DFT results

At the SevenNet-0 (machine-learned potential) level, As2 Cr1 K1 S7 (space group C2, #5) shows a lowest optical phonon frequency at Γ (imaginary shown as negative) of 38.29 1/cm.
At the PET-OMat-S (machine-learned potential) level, Hf2 Mo1 N4 W1 (space group C2/m, #12) shows an E_form of -0.85 eV atom⁻¹.